First-principles data

Compound; Symmetry; Case; Functional; Result
ordered Cd₀.₆Zn₀.₄S₀.₄Te₀.₆; R3m; (112̄0)-oriented surface, slab thickness = 6.4 Å; DFT-HSE06; electron affinity 3.50 eV
ordered Cd₀.₅Hg₀.₅O; R3̄m; (112̄0)-oriented surface, slab thickness = 3.5 Å; DFT-HSE06; "mean distance to the nearest neighbour 2.022 Å; distance between the film's outermost nuclei 1.967 Å; shortest distance between two atoms 1.975 Å"
ordered Mg₀.₂Zn₀.₈Zr; P4/mmm; (101)-oriented surface, slab thickness = 13.0 Å; DFT-HSE06; density of states within about 0.2 eV of the Fermi level 0.566 states/eV per atom
HfTa₂WSi₂; Fmm2; -; PET-OMAD-S (machine-learned potential); bulk modulus 190 GPa